Computed values

Task: estimate the TPSS result for HfSrO2 (space group R3m) (remark: doubtful: it includes the strain energy of another functional's geometry).
Answer: enthalpy of formation -2.5 eV per atom